DFT results

At the rev-vdW-DF2 level, the Langmuir–Hinshelwood step cyclo[C(CH<sub>2</sub>O)CHCHCHCH](a) + O(a) → cyclo[C(CHO)CHCHCHCH](a) + OH(a) over Ir(100) (remark: this method missed its lab check) shows an activation barrier from the separately adsorbed reactants of 1.25 eV.